Computed values

At the vdW-DF-cx level, monoclinic SSb2 (space group No. 12) shows a magnetic moment of 0.00 μ_B/atom.
According to DFT (r2SCAN), tetragonal Sc-Ir-In compound Sc2IrIn8 (space group No. 123) has a magnetic moment of 0.00 μ_B/atom.
At the hybrid DFT (HSE06) level, trigonal BaCoO6Te (space group No. 149) shows a calculated energy gap of 3.15 eV.
At the DFT (r2SCAN) level, GeSiO4 (space group I-4) shows a formation energy per atom of -2.36 eV per atom.
At the r2SCAN+U level, Sr4V4O11 (space group Pm) shows a volume of 12.4 A^3/atom.
At the r2SCAN+U level, triclinic B12Li11Mn12O36 (space group No. 1) shows a formation energy per atom of -2.42 eV per atom.
At the hybrid DFT (HSE06) level, CsAlS2 (space group C2/c) shows a calculated energy gap of 4.53 eV.
According to PBEsol+DMFT at 600 K, paramagnetic, tetragonal Ga2VO4 (gallium vanadium oxide) (space group No. 91) (double counting: following, bands: pbesol, kelvin: 600) has a paramagnetic DFT+DMFT gap of 0.9 eV, a maximum persistent local magnetic moment along one axis in the paramagnetic state (DMFT) of 2.91 μ_B and a maximum root-mean-square z component of the instantaneous local moment in DMFT of 2.99 μ_B.
At the DFT (r2SCAN) level, cubic BaSrMo2O6 (barium strontium molybdenum oxide) (space group No. 225) shows a formation energy per atom of -2.63 eV per atom.
According to DFT (r2SCAN), CsClO3 (space group R3m) has a magnetic moment of 0.00 μ_B/atom.
According to the RPA on the bulk modulus (on r2SCAN's orbitals), orthorhombic V3Mo2B6 (vanadium molybdenum boride) (space group No. 65) has a random phase approximation (RPA) bulk modulus B of 291 GPa.
According to DFT (r2SCAN), the (101) surface of Sc6Te2Se (space group C2/m) has a γ_surf of 0.91 J/m^2.
At the r2SCAN+U level, hexagonal RbMgCl3 (rubidium magnesium chloride) (space group No. 194) shows a D_calc of 2.69 g/cc and an energy relative to the most stable decomposition products of -7 meV per atom. Measurements on RbMgCl3 (6H, P63/mmc) find a density of 2.77 g/cm³ (single crystal).
According to DFT (r2SCAN), LaThCo4 (space group R3m) has a formation energy per atom of 0.02 eV per atom.
According to hybrid DFT (HSE06), hexagonal Sr3TlN (strontium thallium nitride) (space group No. 194) has a calculated energy gap of 0.00 eV.
According to DFT (r2SCAN), tetragonal Fe-Pd-Bi compound FePd6Bi(1 1 3) surface (space group No. 123) has an E_vac − EF of 4.63 eV.